We ran DD-PBE0 on HSE06 geometries on hydrogen in an interstitial position neighboring zirconium at the hafnium position (Hᵢ–Zr(Hf)) in monoclinic hafnium oxide [P2₁/c, monoclinic] (charge 0, spin 1/2, about C1 symmetry, nucleus: H with 1 O at 0.98 Å and 1 Zr at 2.34 Å, part of the defect, 2.34 Å from the atom with the most spin) (remark: this charge is never the stable one) and found that its ¹H isotropic hyperfine coupling constant is 8.16 MHz, its axial component b of the ¹H hyperfine tensor (with A∥ = a + 2b) is 3.33 MHz and its local spin population from Voronoi analysis is 0.015 electrons.
We ran r²SCAN on HSE06 geometries on hydrogen in an interstitial position neighboring antisite nitrogen on the boron sublattice (Hᵢ–N(B)) in hexagonal boron nitride (at the measured lattice, charge 0, spin 1/2, about Cs symmetry, nucleus: H with 1 N at 1.00 Å, part of the defect, 1.99 Å from the atom with the most spin) and found that its ¹H isotropic hyperfine coupling constant is 6.74 MHz, its axial component b of the ¹H hyperfine tensor (with A∥ = a + 2b) is 6.42 MHz and its local spin population from Voronoi analysis is 0.011 electrons.
We ran hybrid DFT (HSE06) on hydrogen in an interstitial position neighboring gallium at the aluminum position (Hᵢ–Ga(Al)) in wurtzite aluminum nitride (charge 0, spin 1/2, about Cs symmetry, nucleus: H with 3 Al at 1.97 Å and 3 N at 2.11 to 2.12 Å, part of the defect and with the most spin) (remark: this charge is never the stable one) and found that its ¹H isotropic hyperfine coupling constant is 1163 MHz, its axial component b of the ¹H hyperfine tensor (with A∥ = a + 2b) is -0.18 MHz, its local spin population from Voronoi analysis is 0.545 electrons, its atomic s spin population ρ_s (PAW sphere) is 0.304 electrons and its p contribution to the site's PAW-sphere spin magnetisation is 0.002 electrons.
When Si on Hf's site next to interstitial H in HfSiO4 [I41/amd] (charge +2, spin 1/2, about C1 symmetry, nucleus: H with 1 O at 0.98 Å, part of the defect, 2.79 Å from the atom with the most spin) is calculated with DD-PBE0 on HSE06 geometries, the ¹H isotropic hyperfine coupling constant is 0.09 MHz, the axial component b of the ¹H hyperfine tensor (with A∥ = a + 2b) is 2.75 MHz and the local spin population from Voronoi analysis is -0.001 electrons.
When hydrogen in an interstitial position neighboring indium at the tin position (Hᵢ–In(Sn)) in tetragonal rutile tin dioxide (charge +1, spin 1/2, about C1 symmetry, nucleus: H with 1 O at 0.98 Å, part of the defect, 3.47 Å from the atom with the most spin) is calculated with hybrid DFT (HSE06), the ¹H isotropic hyperfine coupling constant is 0.03 MHz, the axial component b of the ¹H hyperfine tensor (with A∥ = a + 2b) is 1.65 MHz and the local spin population from Voronoi analysis is 0.000 electrons.